Calculated properties

## gas-phase dissociative ionization e⁻ + Hf(OMe)4(NHMe2) → Hf(OMe)3(NHMe2) + OCH3⁺ (rearranged) + 2 e⁻
ωB97M-V//ωB97X-D3(BJ) results
remark: not checked against measurements
thermochemical threshold E_th(0 K): 12.33 eV

## gas-phase dissociative electron attachment e⁻ + Sn(iPr)(NMe2)3 → Sn(NMe2)3 + iPr⁻
B2GP-PLYP-D3(BJ)//ωB97X-D3(BJ) results
remark: not checked against measurements
thermochemical threshold E_th(0 K): 2.67 eV